- rhombohedral Ge3Si3N8 (#146), Ge(i)⁰ defect, relative to the pure elements, supercell of 28 atoms: DFT (LDA) (remark: doubtful: it includes the strain energy of another functional's geometry) defect formation energy 7.4 eV